Simulation summary

1. tetragonal BaMg₄Sr₄ (space group I4/mmm, No. 139): GGA-PBEsol mass density 2.800 g/cm^3, mean distance to the closest neighbouring atom 3.431 Å, lattice parameter along the a axis 12.40 Å, length of lattice vector c 4.513 Å, average Mg-site bond length (12 nearest neighbors) 3.786 Å
2. trigonal ordered PtS₁.₆Se₀.₄ (space group P3̄m1, No. 164), at a pressure of 1 GPa: HSE06+D3 calculated Eg^dir 1.387 eV
3. TaNb3P8 (space group P1): r²SCAN lattice parameter along the a axis 4.727 Å, b lattice parameter 6.586 Å, length of lattice vector c 6.831 Å, mass density 6.111 g/cm^3, mean distance to the closest neighbouring atom 2.456 Å, minimum first-shell distance around Nb 2.576 Å
4. Ca3MgC4N8 (space group R-3m): r²SCAN elastic stiffness coefficient c13 56.90 GPa, elastic stiffness coefficient c33 243.4 GPa, elastic stiffness coefficient c44 6.34 GPa, νH 0.376